Calculated properties

At the r²SCAN level, niobium nitride (space group Fm$\bar{3}$m, No. 225) (in tension along [210], other stresses relaxed) (remark: in r2SCAN the structure is unstable, or nearly so, even before it's strained) shows an interatomic distance of the most elongated Nb-N neighbor pair at 6.2% strain in tension of 2.262 Å, an interatomic distance of the most elongated Nb-N neighbor pair at 6.9% strain in tension of 2.264 Å and an interatomic distance of the most elongated Nb-N neighbor pair at 7.5% strain in tension of 2.260 Å.
At the r²SCAN+rVV10 with HSE06 band edges level, an Au substitutional on Mo (AuMo) in α-molybdenum ditelluride (with chemical potentials relative to the elements of 0 eV for Au and 0 eV for Mo) (remark: not checked against measurements) shows an energy of formation for net charge +1 with the electron chemical potential at the VBM of 2.96 eV, an energy of formation for net charge 0 with the electron chemical potential at the VBM of 3.39 eV, an energy of formation for net charge -1 with the electron chemical potential at the VBM of 4.12 eV and a defect formation energy at mid-gap of 3.39 eV.
At the LDA level, Y-substituted polar orthorhombic Hf$_{0.25}$Zr$_{0.75}$O$_{2}$ with Y on 6.25% of cation sites and 1.56% of the O sites vacant to compensate it (stress-free, one quasi-random Zr23Hf7Y2O63 cell, uniform polarization reversal through the tetragonal structure) (remark: the same calculation in r2SCAN+rVV10 missed its lab check; real films switch at far lower fields) shows an ideal coercive field from the steepest point of the switching energy profile, forward of 7.9 MV/cm and a homogeneous-switching coercive field from the path's steepest slope, backward of 7.5 MV/cm.
According to r²SCAN+rVV10, a single Ir adatom at a B step (with a triangular microfacet) of Mg(0001) (remark: this method missed its lab check on barriers; the adatom is metastable, as it's lower once it enters or rearranges the surface; it may sink or react before it hops) has an upper-terrace diffusion barrier (hopping) of 0.178 eV and an activation energy for adatom hopping along the foot of the step of 0.269 eV.
At the r²SCAN level, a Ru interstitial defect (Ru$_\text{i}$) in diamond cubic silicon (neutral, 2 unpaired electrons) shows a diagonal element of the isotropic on-site force-constant matrix of Ru of 7.2 eV/Å².
According to r²SCAN, N on Te's site next to a vacancy of Te in ZnTe (space group F-43m) (charge +1, Cs symmetry, atom: the defect's N, with 4 Zn as neighbours) (remark: the structure may be metastable in r2SCAN; further local modes may be missing) has a maximum eigenvalue of the atom's 3×3 on-site Hessian block (all other atoms frozen) of 15.4 eV/Å², a self-force constant along the middle principal axis with the rest of the lattice frozen of 12.8 eV/Å² and a minimum principal value of the onsite force-constant tensor Φ$_{ii}$ (all other atoms clamped) of 10.7 eV/Å².
According to RPBE//r²SCAN+rVV10, the reaction Br* + H* → HBr(g) (recombinative desorption) at the two atoms of one dimer (Si-Br and Si-H) on otherwise H-covered 3C-SiC(001)-2×1 (1.52 nm² cell) (remark: r2SCAN+rVV10 missed its lab check on barriers; no saddle was found) has a barrier height of 3.13 eV.
According to PBE0-D3(BJ)//ωB97X-D3(BJ), the gas-phase dissociative ionization e⁻ + Ni(OH)(iPr-amd) → Ni(iPr-amd) + OH⁺ + 2 e⁻ (iPr-amd: N,N'-diisopropylacetamidinato) (remark: not checked against measurements) has a thermochemical threshold E$_{th}$(0 K) of 16.83 eV.
At the PBE0-D3(BJ)//ωB97X-D3(BJ) level, the gas-phase reaction Hf(CH3)2Cp2 + Si(OH)(NH2)3 → Hf(OSi(NH2)3)(CH3)2Cp + CpH (second reactant: a molecular model of a silanol on nitride; surface modeled: silicon nitride) (remark: not checked against measurements; the new group bends back onto the metal, which a surface may not allow) shows a ΔH of reaction at 298 K of -4.9 kJ mol⁻¹.
According to DD-r²SCAN, In on Zn's site next to a vacancy of O in wurtzite ZnO (space group P63mc) (net spin 1 μB at charge +2 and 0 μB at charge +1) (remark: one charge is never the lowest (negative U); the pair isn't bound at some charges) has a mass-weighted atomic displacement between the relaxed +2 and +1 charge states of 5.03 amu^½ Å and a maximum ionic displacement between the +2 and +1 charge states of 0.30 Å.
According to PBEsol, the band of the rock of CH3 bonded to Si (mixed with the bend of OH bonded to two Al; the highest in wavenumber of 3 such; 3 modes per cell) at the reacting site before the step O-SiMe3* + ZnEt2 → O-ZnEt* + SiMe3Et (earlier: SiMe3(NMe2) binds at O-H and loses NMe2 as HNMe2) on hydroxylated α-Al2O3(0001), with 15.3 bridging OH per nm² (1.4 nm² cell) (remark: such values missed their lab check in r2SCAN+rVV10) has an intensity-weighted mean harmonic frequency of 803 cm^-1.
According to HSE06 (relaxed in HSE06), oxygen vacancy (V_O) in a-In$_{2}$O$_{3}$ (180-atom sample no. 2) (remark: a learned potential made the glass; not checked against measurements; the RPA puts such levels lower in energy) has a (+2/0) charge transition level below the conduction band minimum, between the most stable site of each charge state of -0.74 eV.
According to HSE06, Sc on Hf's site next to Ti on Hf's site in HfZrO4 (space group Pc) (polar orthorhombic phase, Hf and Zr in alternate (001) planes, charge 0, spin 1/2, about C1 symmetry, nucleus: Zr with 7 O at 2.03 to 2.26 Å, 3.16 Å from the atom with the most spin) (remark: hardly checked against measurements for such a metal; a lower, rearranged state exists; the isotropic part lacks core polarization) has a ⁹¹Zr dipolar hyperfine term T (A∥ = a$_{iso}$ + 2T) of -0.21 MHz.
According to HISS, the Al-F pair (Al$_\text{Si}$–F$_\text{i}$) in quartz (silica) (space group P3$_{2}$21, No. 154) (net spin 1 μB at charge +1 and 0 μB at charge 0) (remark: the same atoms are lower as another defect; such values missed their lab check) has a ħΩ (charge +1, +1/0 configuration coordinate) of 41 meV, an E$_{rel}$ (q = 0, from the q = +1 geometry) of 1.73 eV, a Huang–Rhys factor on the q = 0 potential energy surface, starting from the q = +1 structure of 29, a ħΩ (charge 0, +1/0 configuration coordinate) of 53 meV and a PL band width W(0 K) for electron capture by the +1 state of 0.78 eV.
According to r²SCAN on r²SCAN+rVV10 geometries, a surface Al atom (bonded to 6 Al, and to O of the adsorbate; 0.4 Å above the adsorbate-free surface's top heavy atom) beside intact adsorbed AlMe2(OiPr) on pristine Al(111) (coverage 0.91 per nm²) has a ground-state Bader charge of Al of 0.79 e and an atoms-in-molecules (AIM) charge on Al with the core vacancy present and its charge counted of -0.41 e.
According to G0W0@ωB97X-D3(BJ)//ωB97X-D3(BJ), gaseous GaCl2(NH3) (name: amminedichlorogallium) (remark: not checked against measurements) has an ionization energy of occupied level 7, counted from the highest, degenerate levels grouped of 12.4 eV, an ionization energy of occupied level 8, counted from the highest, degenerate levels grouped of 12.9 eV, an ionization energy of occupied level 9, counted from the highest, degenerate levels grouped of 13.2 eV, an ionization energy of occupied level 10, counted from the highest, degenerate levels grouped of 15.5 eV, an ionization energy of occupied level 11, counted from the highest, degenerate levels grouped of 15.9 eV and an ionization energy of occupied level 12, counted from the highest, degenerate levels grouped of 18.9 eV.